First-principles data

1. Ti4CuSi4 (space group C2/m), (010) surface, 7.2 Å film: PBEsol D(E) averaged from about 0.2 eV below to about 0.2 eV above EF 0.972 states/eV per atom
2. WRh₂ (010) (space group Pnma), 4.3-Å-thick slab: SOGGA D(E) averaged from about 0.2 eV below to about 0.2 eV above EF 1.196 states/eV per atom
3. Au₃Cu (110) (space group Pmmm), 6.1-Å-thick slab: PBEsol D(E) averaged from about 0.2 eV below to about 0.2 eV above EF 0.377 states/eV per atom
4. Mg₈Bi (100) (space group I4/mmm), 14.6-Å-thick slab: WC D(E) averaged from about 0.2 eV below to about 0.2 eV above EF 0.395 states/eV per atom
5. Zr₂AgAl (100) (space group I4/mmm), 6.4-Å-thick slab: r²SCAN D(E) averaged from about 0.2 eV below to about 0.2 eV above EF 0.890 states/eV per atom
6. YRu₂Ge₂ (space group I4/mmm): PBEsol D(E) averaged from about 0.2 eV below to about 0.2 eV above EF 0.562 states/eV per atom
7. PdNi5 (space group P-62m), (10-10) surface, 3.8 Å film: r²SCAN D(E) averaged from about 0.2 eV below to about 0.2 eV above EF 1.022 states/eV per atom, degree of spin polarisation around EF -67.63 %, highest spin magnetic moment among all atomic sites 0.909 μ_B
8. YPd2Sn2 (space group P4/nmm), (100) surface, 6.6 Å film: HSE06 D(E) averaged from about 0.2 eV below to about 0.2 eV above EF 0.484 states/eV per atom
9. Pd3AgCu2 (space group P-3m1): PBEsol D(E) averaged from about 0.2 eV below to about 0.2 eV above EF 0.486 states/eV per atom, Voigt–Reuss–Hill shear modulus 63.84 GPa, VRH Young's modulus 170.9 GPa, single-crystal elastic constant C11 285.1 GPa, single-crystal elastic constant C12 124.5 GPa, single-crystal elastic constant C13 118.5 GPa
10. Zr₃Ga₅ (100) (space group Cmcm), 8.8-Å-thick slab: r²SCAN D(E) averaged from about 0.2 eV below to about 0.2 eV above EF 0.492 states/eV per atom
11. ordered Hf₀.₅Ti₀.₅Ag (space group P4mm): PBEsol D(E) averaged from about 0.2 eV below to about 0.2 eV above EF 0.569 states/eV per atom, mean Fermi velocity ⟨vF⟩ 4.076 10⁵ m/s, Voigt–Reuss–Hill shear modulus 57.66 GPa, VRH Young's modulus 151.0 GPa, single-crystal elastic constant C11 174.4 GPa, single-crystal elastic constant C12 111.0 GPa
12. RhCu5 (space group P4/mmm), (110) surface, 3.7 Å film: PBEsol D(E) averaged from about 0.2 eV below to about 0.2 eV above EF 0.969 states/eV per atom
13. V₅W₄Ru (space group P4/mmm): HSE12s+SOC D(E) averaged from about 0.2 eV below to about 0.2 eV above EF 0.485 states/eV per atom
14. NbNi4P2 (space group P42/mnm), (001) surface, 8.8 Å film: HSE06 D(E) averaged from about 0.2 eV below to about 0.2 eV above EF 0.380 states/eV per atom
15. AgIn5 (space group Cmmm): HSE06 D(E) averaged from about 0.2 eV below to about 0.2 eV above EF 0.374 states/eV per atom
16. VMo₄ (010) (space group C2/m), 6.6-Å-thick slab: HSEsol+SOC D(E) averaged from about 0.2 eV below to about 0.2 eV above EF 0.764 states/eV per atom
17. LiAg3Ru2O6 (space group C2/m), (010) surface, 13.3 Å film: BEEF-vdW (remark: doubtful: the cells may be in different spin or electronic states, so their differences needn't come from the stated change) D(E) averaged from about 0.2 eV below to about 0.2 eV above EF 0.494 states/eV per atom, degree of spin polarisation around EF -35.16 %
18. ZnInSn (space group F-43m), (110) surface, 9.3 Å film: r²SCAN+rVV10 (remark: doubtful) D(E) averaged from about 0.2 eV below to about 0.2 eV above EF 0.447 states/eV per atom
19. YTi2Al4 (space group I4/mmm), (100) surface, 3.4 Å film: r²SCAN D(E) averaged from about 0.2 eV below to about 0.2 eV above EF 1.310 states/eV per atom
20. Hf3Nb2C3N2, (110) film, about 9 Å thick (on the ordered crystal's own axes), with Si for the outermost C: HSE06 D(E) averaged from about 0.2 eV below to about 0.2 eV above EF 0.329 states/eV per atom
21. Pt2Cu, (001) film, about 11 Å thick, with Ni for the outermost Pt: r²SCAN D(E) averaged from about 0.2 eV below to about 0.2 eV above EF 1.038 states/eV per atom, degree of spin polarisation around EF -46.29 %, highest spin magnetic moment among all atomic sites 0.998 μ_B
22. Hf₂TiRh₃ (101) (space group P4/mmm), 8.8-Å-thick slab: r²SCAN+SOC D(E) averaged from about 0.2 eV below to about 0.2 eV above EF 0.841 states/eV per atom
23. Zr₂ZnC (001) (space group Cmcm), 9.1-Å-thick slab: AM05 D(E) averaged from about 0.2 eV below to about 0.2 eV above EF 0.665 states/eV per atom
24. SrCuSn₂ (space group Cmcm): HSEsol D(E) averaged from about 0.2 eV below to about 0.2 eV above EF 0.266 states/eV per atom
25. Ti₂CuAl (001) (space group P2₁/m), 15.0-Å-thick slab: PBEsol D(E) averaged from about 0.2 eV below to about 0.2 eV above EF 1.216 states/eV per atom
26. BaAgSn (100) (space group P4/nmm), 9.7-Å-thick slab: PBEsol+SOC D(E) averaged from about 0.2 eV below to about 0.2 eV above EF 0.749 states/eV per atom
27. MnFe₂Ni (112̄0) (space group P6̄m2), 3.7-Å-thick slab: PBEsol D(E) averaged from about 0.2 eV below to about 0.2 eV above EF 1.251 states/eV per atom, degree of spin polarisation around EF -28.97 %
28. Fe₃PtNi₂ (110) (space group P4/mmm), 5.5-Å-thick slab: HSEsol D(E) averaged from about 0.2 eV below to about 0.2 eV above EF 0.386 states/eV per atom, highest spin magnetic moment among all atomic sites 3.473 μ_B
29. NiBi (100) (space group Cmcm), 3.7-Å-thick slab: MS-PBEl (remark: doubtful) D(E) averaged from about 0.2 eV below to about 0.2 eV above EF 0.666 states/eV per atom
30. RuIr (101̄0) (space group P3̄m1), 7.0-Å-thick slab: PBEsol D(E) averaged from about 0.2 eV below to about 0.2 eV above EF 1.210 states/eV per atom
31. Hf₂Nb₃C₂N₃ (space group C2/m): r²SCAN D(E) averaged from about 0.2 eV below to about 0.2 eV above EF 0.342 states/eV per atom
32. Fe3Co4Ge2 (space group P-3m1), (0001) surface, 14.8 Å film: PBEsol D(E) averaged from about 0.2 eV below to about 0.2 eV above EF 0.540 states/eV per atom, degree of spin polarisation around EF -31.78 %, highest spin magnetic moment among all atomic sites 2.954 μ_B